{"formula": "bilayer of WSSe (S-W-Se from the bottom) on WSSe (Se-W-S from the bottom) with its upper layer shifted 5/12 of the cell's long diagonal from AbA AbA stacking", "case": "under a vertical pressure of 1 GPa, sites lettered from the bottom, anions in capitals, AbA BcB is at 1/3", "xc": "r²SCAN+rVV10", "remark": "not checked against measurements", "H − H(AbA BcB) [meV per unit cell]": 11.98, "interlayer separation measured between the facing planes of atoms [Å]": 3.031, "Δφ (electrostatic potential in vacuum, above minus below) [mV]": -52.8}